Computed values

orthorhombic K₂ZrO₃ (Pnma)
functional: DFT (r2SCAN)
distance from oxygen to the furthest atom in its first coordination sphere: 2.107 Å

monoclinic Ba₃Ti₃O₈ (C2/m), -2% uniaxial strain parallel to [100]
functional: DFT (PBE)
distance from oxygen to the furthest atom in its first coordination sphere: 2.044 Å
⟨ε_⊥⟩: 0.443 %

baddeleyite-type TaNO, +3% uniaxial strain parallel to [100]
functional: DFT (PBE)
distance from oxygen to the furthest atom in its first coordination sphere: 2.147 Å
⟨ε_⊥⟩: -0.742 %

güggenite (MgCu₂O₃), ε_biax = -1.5% in the (001) plane
functional: DFT (PBEsol)
distance from oxygen to the furthest atom in its first coordination sphere: 2.182 Å
out-of-plane strain normal to (001): 1.563 %

orthorhombic HfZr₂NbO₈ (Pmm2), ε_biax = +3.6% in the (001) plane
functional: DFT (PBE)
distance from oxygen to the furthest atom in its first coordination sphere: 2.111 Å
out-of-plane strain normal to (001): -1.309 %

monoclinic AuCr₂GaO₄ (C2/m), ε_biax = +2% in the (001) plane
functional: DFT (PBEsol)
remark: not the ground state
distance from oxygen to the furthest atom in its first coordination sphere: 2.193 Å
out-of-plane strain normal to (001): -2.122 %

monoclinic Y₂ScNbO₇ (Cm), ε_biax = -1.2% in the (010) plane
functional: DFT (PBE)
distance from oxygen to the furthest atom in its first coordination sphere: 2.325 Å
out-of-plane strain normal to (010): 1.573 %

triclinic La₂FeCoO₆ (P1̄)
functional: DFT (PBEsol)
distance from oxygen to the furthest atom in its first coordination sphere: 1.966 Å